Calculated properties

* monoclinic diarsenic tritelluride, sheared by +1.5% between the [001] and [010] axes: r2SCAN+D3(BJ) mean distance to the nearest neighbour 2.705 Å, shortest distance from Te to its first shell of neighbours 2.642 Å, longest distance from Te to its first shell of neighbours 3.306 Å
* monoclinic Co3Pt2Cu (C2/m, No. 12), -2.25% biaxial strain in (001), no Poisson relaxation: r2SCAN mean distance to the nearest neighbour 2.477 Å, shortest distance from Pt to its first shell of neighbours 2.561 Å, longest distance from Pt to its first shell of neighbours 2.786 Å